DFT results

Formula & Space group & Method & Shortest Cr–S bond length [Å] & Shortest In–S bond length [Å] \\
\hline
indium chromium sulfide (InCr5S8) & C2/m & DFT-r2SCAN & 2.36 & 3.32 \\